Simulation summary

Crystal  System  Theory  Remark  Result
amorphous SiO2 with 4.1 × 10¹⁴ F atoms/cm²  butanethiol adsorbed, 1.45 nm² of surface per supercell  transition-state theory on rev-vdW-DF2//r2SCAN+rVV10  not checked against measurements; one patch of a glass that a learned potential made; the slab has a lower form  Arrhenius activation energy of molecular desorption (250 °C) 0.45 eV; log10 of the rate constant of molecular desorption in s⁻¹ (150 °C) 11.6; log10 of the rate constant of molecular desorption in s⁻¹ (250 °C) 12.7
amorphous Si3N4 with 4.3 NH2 and 4.3 NH per nm²  pivalic acid adsorbed, 1.16 nm² cell  transition-state theory on r2SCAN+rVV10  not checked against measurements; one patch of a glass that a learned potential made; the slab has a lower form  Arrhenius activation energy of molecular desorption (250 °C) 1.01 eV; log10 of the prefactor of molecular desorption in s⁻¹ (250 °C) 17.9; log10 of the rate constant of molecular desorption in s⁻¹ (150 °C) 5.8; log10 of the rate constant of molecular desorption in s⁻¹ (250 °C) 8.1; log10 of the rate constant of molecular desorption in s⁻¹ (350 °C) 9.7; log10 of the rate constant of molecular desorption in s⁻¹ (450 °C) 10.8
amorphous HfO2 with 6.7×10¹⁴ OH/cm²  MoO2Cl2 adsorbed on a full inhibitor layer of butylphosphonic acid (bound by BuPO3H2 + OH* → PC4H10O3* + H2O; 3.3 per nm²), 1.19 nm² of surface per supercell  transition-state theory on ωB97M-V//r2SCAN+rVV10  not checked against measurements; one patch of a glass that a learned potential made; the reference layer relaxed to a lower form; with estimated vibrations  Arrhenius activation energy of molecular desorption (400 °C) 0.75 eV; log10 of the rate constant of molecular desorption in s⁻¹ (250 °C) 10.5; log10 of the rate constant of molecular desorption in s⁻¹ (400 °C) 12.1; log10 of the rate constant of molecular desorption in s⁻¹ (550 °C) 13.2
amorphous Al2O3 with 7.2 OH per nm²  butylphosphonic acid adsorbed, 1.11 nm² cell  transition-state theory on rev-vdW-DF2//r2SCAN+rVV10  not checked against measurements; one patch of a glass that a learned potential made; the slab has a lower form  Arrhenius activation energy of molecular desorption (250 °C) 2.38 eV; log10 of the rate constant of molecular desorption in s⁻¹ (150 °C) -6.1; log10 of the rate constant of molecular desorption in s⁻¹ (250 °C) -0.7; log10 of the rate constant of molecular desorption in s⁻¹ (350 °C) 3.0; log10 of the rate constant of molecular desorption in s⁻¹ (450 °C) 5.6
clean W(110)  MoCl5 adsorbed on a full inhibitor layer of ethanethiol (bound by EtSH → C2H5S* + ½ H2; 6.1 per nm²), less one molecule per cell,, 1.48 nm² of surface per supercell  transition-state theory on optB88-vdW//r2SCAN+rVV10  not checked against measurements; the inhibitors move aside, over an unknown barrier; with estimated vibrations  Arrhenius activation energy of molecular desorption (400 °C) 3.61 eV; log10 of the rate constant of molecular desorption in s⁻¹ (250 °C) -16.2; log10 of the rate constant of molecular desorption in s⁻¹ (400 °C) -8.4; log10 of the rate constant of molecular desorption in s⁻¹ (550 °C) -3.5
bare Mo(110)  MoO2Cl2 adsorbed on a full inhibitor layer of aniline (bound by aniline → C6H6N* + ½ H2; 2.6 per nm²), less one molecule per cell,, 1.54 nm² cell  transition-state theory on optB88-vdW//r2SCAN+rVV10  not checked against measurements; with estimated vibrations  Arrhenius activation energy of molecular desorption (400 °C) 5.05 eV; log10 of the rate constant of molecular desorption in s⁻¹ (250 °C) -30.5; log10 of the rate constant of molecular desorption in s⁻¹ (400 °C) -19.6; log10 of the rate constant of molecular desorption in s⁻¹ (550 °C) -12.8
clean Ru(0001)  MoCl5 adsorbed on a full inhibitor layer of aniline (bound by aniline → C6H6N* + ½ H2; 1.9 per nm²), 1.57 nm² of surface per supercell  transition-state theory on optB88-vdW//r2SCAN+rVV10  not checked against measurements; the inhibitors move aside, over an unknown barrier; with estimated vibrations  Arrhenius activation energy of molecular desorption (400 °C) 4.00 eV; log10 of the rate constant of molecular desorption in s⁻¹ (250 °C) -19.9; log10 of the rate constant of molecular desorption in s⁻¹ (400 °C) -11.3; log10 of the rate constant of molecular desorption in s⁻¹ (550 °C) -5.9
bare TiN(100) surface  1-hexyne adsorbed, 1.16 nm² of surface per supercell  transition-state theory on optB88-vdW//r2SCAN+rVV10  not checked against measurements  Arrhenius activation energy of molecular desorption (250 °C) 0.97 eV; log10 of the rate constant of molecular desorption in s⁻¹ (150 °C) 7.4; log10 of the rate constant of molecular desorption in s⁻¹ (250 °C) 9.6; log10 of the rate constant of molecular desorption in s⁻¹ (350 °C) 11.1; log10 of the rate constant of molecular desorption in s⁻¹ (450 °C) 12.2